With PBEsol, we obtain for dilute-limit Si incorporation in VTa2C2 (R-3m, No. 166) an E_sol(Si_C) of 1.96 eV, an enthalpy of solution of Si substituting for C at the solubility limit of 3.17 eV and a relaxation volume of Si on the C site of 9.4 Å³.

Calculations on a dilute Si solute in Hf3Al3C5 (P63/mmc) with r²SCAN yield an E_sol(Si_C) of 1.98 eV, an enthalpy of solution of Si substituting for C at the solubility limit of 2.05 eV and a relaxation volume of Si on the C site of 13.7 Å³.